Calculated properties

According to PBEsol+SOC, the orthorhombic BiCoCuIn (110) surface in Pmc2₁ (6.4 Å thick) has a γ_surf of 0.57 J/m^2.
At the DFT-LDA level, the (110) surface of RuH in Fm-3m (9.8 Å film) (remark: doubtful: it includes the strain energy of another functional's geometry) shows a γ_surf of 2.86 J/m^2.
According to r2SCAN+D3(BJ)-ATM, the cubic GeRh₂Zn (110) surface in Fm-3m (10.6 Å thick) has a γ_surf of 1.46 J/m^2.
At the r2SCAN meta-GGA level, the monoclinic Fe₅Sn (110) surface in C2/m (14.2 Å thick) shows a γ_surf of 2.23 J/m^2.